First-principles data

Si(100)-(2×1) with the dangling bond of each dimer atom saturated by H, band of the antisymmetric deformation of CH3 bonded to C (2 modes per cell) at the reacting site after the step Si-H* + Si(nPr)Cl3 → Si-Si(nPr)Cl2* + HCl, 1.2 nm² cell; r2SCAN+rVV10 (remark: the product may have lower forms); harmonic wavenumber of the lowest mode in the band 1483 1/cm; highest harmonic frequency in the band 1488 1/cm
α-cristobalite SiO2(101) slab bearing 4.9 NH2 per square nanometer of surface, band of the antisymmetric N-H stretch of weakly hydrogen-bonded NH2 bonded to Si (3 modes per cell) at the reacting site before the step N-H* + Hf(NEtMe)4 → N-Hf(NEtMe)3* + HNEtMe, 1.6 nm² cell; r2SCAN+rVV10 (remark: such values missed their lab check in r2SCAN+rVV10; one of several forms of this termination); harmonic wavenumber of the lowest mode in the band 3574 1/cm; highest harmonic frequency in the band 3609 1/cm